Computed values

r²SCAN+U gives Lu2CuPo2O6(SO4)2 (space group P-1) an E_VBM − E_VBM(opposite spin) of 0.36 eV and an opposite-spin conduction band edge above the CBM of 1.53 eV.